Computed values

transition-state theory on r²SCAN+rVV10 run on bare TiN(100) slab, reaction [C2H5S]* + Ru(tmm)(CO)3 → [C2H5S]Ru(tmm)(CO)2* + CO (Ru(tmm)(CO)3 = tricarbonyl(trimethylenemethane)ruthenium) at a full inhibitor layer of ethanethiol (bound by EtSH → C2H5S* + ½ H2; 5.0 per nm²), less one molecule per cell,, 10 Pa gas pressure, 1.78 nm² cell (remark: not checked against measurements; an unconfirmed saddle; with estimated vibrations) finished: Arrhenius activation energy at 250 °C, relative to the adsorbed state = 1.81 eV, log10(ν / s⁻¹) of the reaction out of the adsorbed state at 250 °C = 13.1, log10[k(250 °C)/s⁻¹] for the adsorbed precursor state reacting = -4.4, log k_b (base 10, backward reaction, s⁻¹) at 250 °C = 10.7, log10 of the reaction probability at 250 °C = -13.4
rev-vdW-DF2 run on amorphous InGaZnO4 surface carrying 6.9 × 10¹⁴ OH/cm², band of the O-H stretch of hydrogen-bonded OH bonded to Ga and In (one mode per cell), 1.2 nm² per periodic cell (remark: one small patch, and a learned potential made the glass) finished: average length of the bonds undergoing the stretching vibration = 0.996 Å
RPBE//rev-vdW-DF2 run on CO2* on the Mo/N-terminated β-Mo2N(001) surface (remark: the same calculation in rev-vdW-DF2 missed its lab check) finished: E_ads (negative if bound) = -0.96 eV, reaction energy to form it from the gases H2O, CH4 and H2 = 1.06 eV
LAK on r²SCAN geometries run on amorphous InGaZnO_x (In/Ga/Zn molar ratio 2/2/1), Ga atom (bonded to 4 O; 2.32 Å from the defect) at interstitial H (charge +1; as a hydroxyl; nearest metals Ga at 2.3 Å, Ga at 2.4 Å, Ga at 2.6 Å, Zn at 2.7 Å and In at 2.7 Å) (remark: such values missed their lab check; a learned potential made the glass) finished: quadrupole interaction constant C_Q of the ⁷¹Ga nucleus = 19.2 MHz
CCSD(T)//ωB97X-D3(BJ) run on gas-phase dissociative ionization e⁻ + PtHMe3 → PtHMe2⁺ + CH3 + 2 e⁻ (remark: not checked against measurements) finished: 0 K thermochemical threshold energy = 8.72 eV
PBEsol run on Al substituting for Cu at the coincidence interface of Al-terminated θ-CuAl2(001) with Ti(0001), one antisite per 1.08 nm² of interface, 3:15 surface-cell match, rotation angle 15°, Ti under 0.1% and -3.6% in-plane strain (remark: the same calculation in r2SCAN missed its lab check; an idealized interface, with no sites tried inside the Ti; the partner has distorted; the interface was relaxed in a higher electronic state; the conductor would break within itself first) finished: negative of the Rice–Wang embrittling potency for an antisite atom on the CuAl2 fracture surface = 0.62 eV
r²SCAN with spin–orbit coupling run on ScIr3Si7 (space group No. 167), geometry optimized at the r²SCAN level (remark: its Fermi surface is small, so slight doping could change this greatly) finished: ballistic-limit conductance per cross-sectional area, current crossing the (0001) plane = 0.0232 ×10¹⁵ S/m², ballistic-limit conductance per cross-sectional area, current crossing the (10-10) plane = 0.0295 ×10¹⁵ S/m², ballistic-limit conductance per cross-sectional area, current crossing the (11-20) plane = 0.0294 ×10¹⁵ S/m², ballistic-limit conductance per cross-sectional area, current crossing the (10-11) plane = 0.0299 ×10¹⁵ S/m²
RPBE//rev-vdW-DF2 run on SiH3SiH2/Ru(0001) (remark: the same calculation in rev-vdW-DF2 missed its lab check; an adsorbate has partly split; some starts fell apart, so it may be short-lived) finished: E_f (vs. SiH4(g), H2(g)) = -3.38 eV
RPBE on r²SCAN geometries run on Al2O3, O primary knock-on atom (PKA), corundum, PKA CN = 4 (Al), N = 190 atoms, T = 0 K, impulse ~3° off [0001] and 49° off a PKA→ligand vector, impact parameter b = 0.3 Å for the O atom 4.3 Å ahead, one MD run with E_PKA = 35.7 eV (remark: not checked against measurements) finished: trajectory's peak potential energy above that of the defect-free crystal = 25.25 eV
HSE06 run on hexagonal La2O3, tungsten interstitial (W_{i}) finished: nearest-neighbour distance d_NN of W (neighbour: O), charge +6 = 1.92 Å, nearest-neighbour distance d_NN of W (neighbour: O), charge +4 = 2.08 Å, nearest-neighbour distance d_NN of W (neighbour: O), charge +2 = 2.21 Å, nearest-neighbour distance d_NN of W (neighbour: O), charge +1 = 2.23 Å, nearest-neighbour distance d_NN of W (neighbour: O), charge 0 = 2.26 Å
optB88-vdW//rev-vdW-DF2 run on surface reaction NH(ads) → H(ads) + N(ads) on Al/Ir-terminated IrAl(110) (remark: the same calculation in rev-vdW-DF2 missed its lab check) finished: forward barrier E_a,fwd, referenced to the adsorbed reactant = 1.55 eV
PBEsol on r²SCAN+rVV10 geometries run on substrate-free ZrO2 film 8 cation layers thick, cut parallel to the (100) plane of the tetragonal P42/nmc crystal, hkl in the 3.6 × 3.6 × 5.2 Å cell setting, 3 NH3/37 Å² adsorbed on each face (remark: not checked against measurements; some molecules are loosely bound and turn easily; sensitive to the arrangement of H) finished: unsigned vacuum potential jump ΔV_vac between opposite faces = 0.02 eV